Ba₂GeO₂S₂(010) slab in P2₁/m, 9.2 Å film | HSE06 hybrid DFT | calculated minimum direct band gap 4.287 eV